Simulation summary

At the a model fitted to full electron-phonon transport (PBEsol, on bands fitted to HSE06's, with spin-orbit coupling) level, LiInSi (No. 216) (carriers: holes) shows a maximum p-type power factor of 46 μW/(cm K²).